DFT results

1. low-density non-crystalline InGaZnO₄ (mass density 5.24 g/cm³), O atom (bonded to 1 In, 1 Ga and 1 Zn; 3.82 Å from the defect) at interstitial H (charge -1; as H on metal; nearest metals Ga at 1.5 Å, Zn at 2.7 Å, Ga at 2.8 Å, Ga at 3.0 Å and In at 3.0 Å): LAK on r²SCAN geometries (remark: such values missed their lab check; a learned potential made the glass; usually not the lowest form at this charge) ¹⁷O C_Q 5.92 MHz